Computed values

compound & symmetry & functional & remark & formation energy [eV per atom] \\
\hline
orthorhombic Al$_4$NP$_3$ & Amm2 & PBEsol & - & -0.59 \\
trigonal CaSrNI & P-3m1 & r2SCAN+SOC & - & -1.38 \\
monoclinic Sn$_2$Cd$_2$Mg$_2$Se$_5$S & Cm & mBEEF & doubtful: it includes the strain energy of another functional's geometry & -0.70 \\
Ni6SbAs & Cmmm & LDA & doubtful: it includes the strain energy of another functional's geometry & -0.16 \\
monoclinic LaSr$_2$BaO$_4$ & Cm & r²SCAN & - & -2.92 \\
tetragonal PbZnTi$_2$ & P4/mmm & PBEsol & - & -0.12 \\
NbW2MoSi8 & Cmmm & MS0 & - & -0.21 \\
trigonal MoZrHfTe$_6$ & P3m1 & optPBE-vdW & - & -0.56 \\